DFT results

zinc-blende AlP [F-43m], C on P's site, charge -1 | HSE06 hybrid DFT | C–Al distance to the 4 nearest Al neighbors: 2.01 Å | radial force constant kr between C and each of its 4 nearest Al neighbours: 7.2 eV/Å²